Simulation summary

Q: What does r²SCAN give for Cu (fcc) sigma-3 (112)[11̄0] symmetric tilt grain boundary containing Mn (one impurity atom per 0.63 nm²) (remark: not checked against measurements)?
A: The free-surface segregation energy, ΔE_seg^FS, relative to substitutional solute in bulk Cu, for the lowest-energy site on either fracture surface (negative = segregation favored) is -0.13 eV.